Simulation summary

crystal & space group & method & remark & polycrystalline transverse sound velocity [km s⁻¹] & elastic-constant Debye temperature T_D [K] \\
\hline
rhombohedral YZrTiNi₉ & R3m & SevenNet-l3i5 (machine-learned potential) & - & 2.744 & 387.1 \\
CuAsSe2 & Pna21 & PBEsol & - & 1.618 & 193.1 \\
monoclinic Sn₃Ge₃SeS₃Te₂ & Cm & PET-OMat-S (machine-learned potential) & - & 1.679 & 186.5 \\
orthorhombic Pd₅Ag₂Au & Cmmm & HSE06 & - & 1.714 & 229.4 \\
BaSr2Fe2O6 & I4/mmm & PBEsol & not the ground state & 3.239 & 445.6 \\
Hg2Mg2Zn2SSe5 & Cm & PET-OMAD-S (machine-learned potential) & - & 1.749 & 200.2 \\
Fe3RuCo2Ni2 & Fmm2 & PET-OMat-S (machine-learned potential) & - & 2.961 & 432.6 \\
monoclinic Mg₅SeS₃Te & Cm & PET-OMAD-S (machine-learned potential) & - & 3.455 & 422.0 \\
monoclinic Zr₈C₂SO & C2/m & SevenNet-l3i5 (machine-learned potential) & - & 2.806 & 358.3 \\
La3Cu & Imm2 & PBEsol & - & 1.504 & 164.6 \\
orthorhombic Sn₃Ge₂ & Imma & PET-OMAD-S (machine-learned potential) & - & 1.927 & 206.9 \\
monoclinic SrAgAuSnS₄ & C2 & PBEsol & - & 1.313 & 153.3 \\